First-principles data

When a Ta_{Hf} center in m-hafnia (charge -1, spin 1, about C1 symmetry, nucleus: Ta with 7 O at 2.10 to 2.26 Å, part of the defect and with the most spin) is calculated with DD-PBE0 on HSE06 geometries (remark: transition-metal guests' couplings missed their lab check; much of the isotropic part may be the PAW potential's error; the PAW potential made test molecules' isotropic parts too large; the orbital term is left out, and may be large; the isotropic part lacks core polarization), the isotropic ¹⁸¹Ta hyperfine coupling a is -495 MHz.

When a Ta_{i} center in β-silicon nitride (charge 0, spin 1/2, about S6 symmetry, nucleus: Ta with 6 N at 2.44 Å and 6 Si at 2.76 Å, part of the defect and with the most spin) is calculated with HSE06 hybrid DFT (remark: transition-metal guests' couplings missed their lab check; much of the isotropic part may be the PAW potential's error; the PAW potential made test molecules' isotropic parts too large; the orbital term is left out, and may be large; the isotropic part lacks core polarization; in a test radical the isotropic part was over 25% off the all-electron value), the isotropic ¹⁸¹Ta hyperfine coupling a is 1794 MHz.